DFT results

Task: estimate the RPBE result for Ti at the Σ5 (310)[001] symmetric tilt grain boundary in fcc Ir (one solute atom per 0.94 nm²) (remark: the same calculation in r2SCAN missed its lab check).
Answer: segregation energy at the most stable site, relative to a substitutional site in bulk Ir (negative = favorable segregation) -0.21 eV